| crystal | symmetry | system | theory | remark | result |
|---|---|---|---|---|---|
| sinoite (Si2ON2) | - | Ar at an interstitial site | DFT (r2SCAN) | this charge state isn't settled | nearest-neighbour distance dNN of Ar (neighbour: O), charge -2 2.53 Å |
| hexagonal La2O3 | P-3m1 | Ar at an interstitial site | hybrid DFT (HSE06) | - | nearest-neighbour distance dNN of Ar (neighbour: O), charge 0 2.57 Å |
| ZnInGaO4 | R3m | Ar at an interstitial site | DFT (r2SCAN) | - | nearest-neighbour distance dNN of Ar (neighbour: O), charge +2 2.40 Å; nearest-neighbour distance dNN of Ar (neighbour: Zn), charge 0 2.34 Å |